{"formula": "MgZrIrCo", "sg": "F-43m", "xc": "hybrid DFT (HSE06)", "density of states within about 0.2 eV of the Fermi level [states/eV per atom]": 0.091, "shear modulus (Hill average) [GPa]": 103.2, "Young's modulus (Hill average) [GPa]": 257.8, "elastic constant C11 [GPa]": 288.4, "elastic constant C12 [GPa]": 112.9, "elastic constant C44 [GPa]": 115.0}
{"formula": "SnTa2O6", "sg": "C2/c", "xc": "vdW-DF-cx", "calculated band gap [eV]": 2.21}
{"formula": "HfCrPt4", "sg": "Pmmm, no. 47", "case": "on the lattice of HfMoPt4", "xc": "DFT (PBEsol)", "remark": "without LO-TO splitting", "top optical phonon [cm-1]": 195}
{"formula": "BiSbSeTe2", "sg": "P2/m, no. 10", "xc": "HSE06+D3(BJ)", "calculated band gap [eV]": 0.20}
{"formula": "Mg2H2O3", "sg": "P-3m1", "xc": "HSE06+D3", "lowest optical phonon at the zone centre (negative if imaginary) [cm⁻¹]": 150.3}
{"formula": "MoZrCrRu", "sg": "P4mm", "xc": "OFR2", "volume [Å³/atom]": 15.2}
{"formula": "Mg2NiAu", "sg": "Fm-3m, no. 225", "xc": "PET-OMAD-S (machine-learned potential)", "volume [Å³/atom]": 15.4}
{"formula": "Ca2RhCuGa", "sg": "Imm2, no. 44", "case": "at 2 GPa", "xc": "HISS", "calculated band gap [eV]": 0.00}
{"formula": "TiP-type hafnium monophosphide", "xc": "MS-B86bl", "volume [Å³/atom]": 17.9}
{"formula": "FeBiO4", "sg": "Cmmm, no. 65", "xc": "DFT (PBEsol)", "remark": "doubtful", "volume [Å³/atom]": 11.8}
{"formula": "YNi4Sn", "sg": "Cmmm, no. 65", "xc": "hybrid DFT (HSE06)", "elastic Debye temperature [K]": 371.4}
{"formula": "Pd3PtAu2In6", "sg": "Immm, no. 71", "xc": "PET-OMat-S (machine-learned potential)", "transverse speed of sound in a polycrystal [km/s]": 1.335, "elastic Debye temperature [K]": 168.6}